RPBE//rev-vdW-DF2 gives Al(hfac) adsorbed on Ru(0001) (hfac: hexafluoroacetylacetonate) (remark: the same calculation in rev-vdW-DF2 missed its lab check) a ΔE_f (vs. Al(s), H2O(g), CH4(g), HF(g), H2(g)) of 9.73 eV.